PBEsol+DMFT gives a vanadium-for-tantalum substitution (site 4 of 4) in tantalum molybdenum sulfide Ta4MoS10 in R3m (25% V-doped) a largest persistent d-electron local moment in the paramagnet of 0.556 Bohr magnetons and a maximum instantaneous local moment of a d shell of 1.835 Bohr magnetons. PBEsol+DMFT gives the (110) facet of Hf-Cr-Rh compound Hf2CrRh in P4/mmm (film 4.5 angstroms in thickness) a largest persistent d-electron local moment in the paramagnet of 2.965 Bohr magnetons and a maximum instantaneous local moment of a d shell of 3.361 Bohr magnetons.